Compound & Symmetry & Functional & Result \\
\hline
Li$_{2}$YSbS$_{4}$ & Imma & DFT (r2SCAN) & valence-band separation E$_{v1}$ − E$_{v2}$ 0.07 eV \\
Ba$_{2}$BiRuO$_{6}$ & P6$_{3}$/mmc & r2SCAN shifted to the HSE06 gap & RI at 589 nm (polarization ⊥ c) 2.77; refractive index n in the crystallographic c direction at λ = 589 nm 3.12 \\